Simulation summary

magnesium heptaboride (Imma) by r2SCAN → mass per unit volume 2.64 g/cm³, formation energy with respect to competing phases -30 meV atom⁻¹, atomization energy per atom 5.79 eV/atom; vs experiment: density = 2.59 g/cm³ (MgAlB14 type, powder)
BeHgS2 (I-42d) by r2SCAN → calculated minimum direct band gap 1.89 eV
sodium tellurite (P2_1/c), (012) slab by r2SCAN → surface energy γ 0.30 J/m^2
Mg3OSc6 (R-3m), (01-12) slab by r2SCAN → surface energy γ 1.03 J/m^2
2H-AgCoO2 (P63/mmc), temperature: 300 by HSE06 → HSE06 κph(300 K) along the crystallographic c axis from the Peierls–Boltzmann equation 46.36 W/m-K
delafossite copper tantalum nitride (R-3m) by r2SCAN → mass per unit volume 9.14 g/cm³, formation energy with respect to competing phases 147 meV atom⁻¹, atomization energy per atom 6.04 eV/atom
N2Y3 (R-3m) by r2SCAN → compression modulus 100 GPa
rhombohedral lead metaniobate (R3m) by r2SCANh → heat of formation -2.61 eV/atom